{"compound": "Mg5Au4Ge (magnesium gold germanide)", "space_group": "P4/mmm, tetragonal", "system": "neutral magnesium-site vacancy (site 2 of 3), 40-atom cell", "method": "BEEF-vdW", "mean density of states in a window of roughly ±0.4 eV centred on EF [states/eV per atom]": 0.279}
{"compound": "Al2Se3 (aluminum selenide)", "space_group": "Imm2, orthorhombic", "system": "(110) face, 10.9 Å film", "method": "BLYP", "remark": "doubtful: it includes the strain energy of another functional's geometry", "surface energy per unit area [J m-2]": 0.2}
{"compound": "Mg2AgInSe4 (magnesium silver indium selenide)", "space_group": "Cm, monoclinic", "method": "PET-OMAD-S (machine-learned potential)", "modulus of rigidity (Hill average) [GPa]": 12.73, "Young's modulus (Voigt–Reuss–Hill average) [GPa]": 34.88, "ν (Hill average)": 0.370, "isotropic aggregate VP [km/s]": 3.675, "isotropic aggregate VS [km/s]": 1.668, "Debye temperature from elastic wave velocities [K]": 187.5}
{"compound": "Ba2ZrPdO6 (barium zirconium palladium oxide)", "space_group": "Fm-3m, cubic", "method": "HSE06", "computed largest Eg near the Fermi energy [eV]": 2.800, "computed ε(lowest unoccupied) − ε(highest occupied) [eV]": 2.800}
{"compound": "TaMoN (tantalum molybdenum nitride)", "space_group": "Cm, monoclinic", "method": "HSE06", "mean density of states in a window of roughly ±0.4 eV centred on EF [states/eV per atom]": 0.459}
{"compound": "Pt7Ag2 intermetallic", "space_group": "P-31m, trigonal", "system": "(0001) face, 6.9 Å film", "method": "HSE06", "electron work function [eV]": 5.8}
{"compound": "Mg2Zn3S4Te", "space_group": "R3m", "method": "WC", "remark": "doubtful: the gap is so narrow that the bands may be inverted", "CBM effective mass [m₀]": 0.15}
{"compound": "Ga3Al2N2P3", "space_group": "I-4m2", "method": "PBEsol", "E_f [eV/atom]": -0.5}
{"compound": "AuAgCuIn3", "space_group": "C2/m", "system": "(110) surface, 4.7 Å film", "method": "HSE06", "computed energy gap [eV]": 0.0}
{"compound": "In3Ga2P4Sb", "space_group": "R3m, rhombohedral", "method": "PET-OMAD-S (machine-learned potential)", "elastic modulus C44 [GPa]": 23.44, "ν (Hill average)": 0.313, "Vickers hardness HV from an empirical formula [GPa]": 3.966, "isotropic aggregate VP [km/s]": 4.442, "isotropic aggregate VS [km/s]": 2.319, "Debye temperature from elastic wave velocities [K]": 264.9}
{"compound": "ordered Sn0.1Si0.4Ge0.5", "space_group": "R3m, rhombohedral", "system": "substitutional gallium impurity at the silicon site (site 1 of 4), 1 in 16", "method": "TM", "mean density of states in a window of roughly ±0.4 eV centred on EF [states/eV per atom]": 0.091}
{"compound": "MgIn7 intermetallic", "space_group": "Fm-3m, cubic", "system": "substitutional aluminum impurity at the magnesium site, 1 in 4", "method": "HISS", "remark": "doubtful", "mean density of states in a window of roughly ±0.4 eV centred on EF [states/eV per atom]": 0.467}